DFT results

HfNi3Si4 (Pm), (010) biaxial strain, ε∥ = -4.5%, ε⊥ = 0; r2SCAN; mean nearest-neighbour distance: 2.272 angstrom; minimum distance from Ni to its nearest neighbors: 2.195 angstrom; longest Ni–neighbour distance in the first coordination sphere: 2.434 angstrom
Sc4C3 (I-43d), (110) biaxial strain, ε∥ = -2.4%, ε⊥ = 0; HSE06; mean nearest-neighbour distance: 2.224 angstrom; minimum distance from Sc to its nearest neighbors: 2.222 angstrom; longest Sc–neighbour distance in the first coordination sphere: 2.245 angstrom
C4H6N4O3Se2 (P-1), at the lattice parameters of C4H6N4O3S2; r²SCAN+D3(BJ); mean nearest-neighbour distance: 1.259 angstrom; average distance from the Se site to its first coordination shell: 1.777 angstrom
PbCd2Se2Te (P3m1); r2SCAN (remark: doubtful); mean nearest-neighbour distance: 2.929 angstrom; cell parameter along the c axis: 10.39 angstrom
Mn4Ru3Al (Immm), at the lattice parameters of Mn4Fe3Al; PBEsol; mean nearest-neighbour distance: 2.377 angstrom; mean bond length between the Ru site and its 14 nearest neighbours: 2.593 angstrom
NbCo2 (P63/mmc), -1.5% uniaxial strain along [0001], other dimensions held; PBEsol; mean nearest-neighbour distance: 2.460 angstrom; minimum distance from Co to its nearest neighbors: 2.327 angstrom; longest Co–neighbour distance in the first coordination sphere: 2.385 angstrom
PtCu6Al (P-6m2), at the lattice parameters of PtCu6In; r2SCAN; mean nearest-neighbour distance: 2.624 angstrom; mean bond length between the Al site and its 12 nearest neighbours: 2.650 angstrom
hexagonal WO3 (P6/mmm), +2.25% shear strain between [1-100] and [0001]; HSE06; mean nearest-neighbour distance: 1.897 angstrom; minimum distance from O to its nearest neighbors: 1.895 angstrom; longest O–neighbour distance in the first coordination sphere: 1.898 angstrom
CdZnSSe (R3m), at the lattice parameters of MgZnSSe; PBEsol; mean nearest-neighbour distance: 2.366 angstrom; mean bond length between the Cd site and its 4 nearest neighbours: 2.501 angstrom
LaW2SiGeC (P4mm), at the lattice parameters of LaCr2SiGeC; r2SCAN; mean nearest-neighbour distance: 2.271 angstrom; mean bond length between the W site and its 2 nearest neighbours: 2.034 angstrom
FePtPd3Ir3 (Pmm2), at the lattice parameters of FePtPd3Ni3; r2SCAN; mean nearest-neighbour distance: 2.605 angstrom; mean bond length between the Ir site and its 12 nearest neighbours: 2.648 angstrom
Hg5ZnS4Te2 (P3m1), at the lattice parameters of Cd5ZnS4Te2; PBEsol; mean nearest-neighbour distance: 2.540 angstrom; mean bond length between the Hg site and its 4 nearest neighbours: 2.630 angstrom
FePt3Ni8 (P2/m), (100) biaxial strain, ε∥ = +3%, ε⊥ = 0; PBEsol; mean nearest-neighbour distance: 2.557 angstrom; minimum distance from Pt to its nearest neighbors: 2.556 angstrom; longest Pt–neighbour distance in the first coordination sphere: 2.622 angstrom
ZrNi3Ge2 (P6_3/mmc), at the lattice parameters of TiNi3Ge2; r2SCAN; mean nearest-neighbour distance: 2.426 angstrom; mean bond length between the Zr site and its 14 nearest neighbours: 2.763 angstrom
Be2Sn2P3Sb (C2), at the lattice parameters of Be2Sn2P3As; r2SCAN; mean nearest-neighbour distance: 2.262 angstrom; mean bond length between the Sb site and its 2 nearest neighbours: 2.382 angstrom
Au2Bi2O2SSe (P4mm), at the lattice parameters of Ag2Bi2O2SSe; HSE06+D3; mean nearest-neighbour distance: 2.517 angstrom; mean bond length between the Au site and its 8 nearest neighbours: 2.764 angstrom
Cu8Sn3 (C2/m), on the lattice of Ag8Sn3; PBEsol; mean nearest-neighbour distance: 2.519 angstrom; mean bond length between the Cu site and its 12 nearest neighbours: 2.878 angstrom
Sn2CdO2I2 (C2/m), at the lattice parameters of Pb2CdO2I2; r²SCAN+rVV10; mean nearest-neighbour distance: 2.396 angstrom; mean bond length between the Sn site and its 3 nearest neighbours: 2.265 angstrom
CaAgCl6 (R-3m), on the lattice of BaAgCl6; r2SCAN; mean nearest-neighbour distance: 2.539 angstrom; mean bond length between the Ca site and its 6 nearest neighbours: 2.953 angstrom
La2Ni4Al3Si (P-4m2), on the lattice of La2Pd4Al3Si; r2SCAN; mean nearest-neighbour distance: 2.647 angstrom; average distance from the Ni site to its first coordination shell: 2.504 angstrom
D019 MoCo3 (P63/mmc), -3% uniaxial strain along [1-100], other dimensions held; PBEsol; mean nearest-neighbour distance: 2.412 angstrom; minimum distance from Mo to its nearest neighbors: 2.463 angstrom; longest Mo–neighbour distance in the first coordination sphere: 2.520 angstrom
Zr2CrMnCo2 (Cmcm), (100) biaxial strain, ε∥ = +3%, ε⊥ = 0; PBEsol (remark: doubtful); mean nearest-neighbour distance: 2.591 angstrom; minimum distance from Cr to its nearest neighbors: 2.447 angstrom; longest Cr–neighbour distance in the first coordination sphere: 2.502 angstrom
Sr3Ni (P6_322), at the lattice parameters of Sr3Pt; r2SCAN; mean nearest-neighbour distance: 3.007 angstrom; mean bond length between the Ni site and its 6 nearest neighbours: 3.007 angstrom
Ga5Al3Te3Se5 (P3m1), under +3.6% shear between [11-20] and [1-100]; r²SCAN+D3(BJ); mean nearest-neighbour distance: 2.487 angstrom; minimum distance from Ga to its nearest neighbors: 2.414 angstrom; longest Ga–neighbour distance in the first coordination sphere: 2.620 angstrom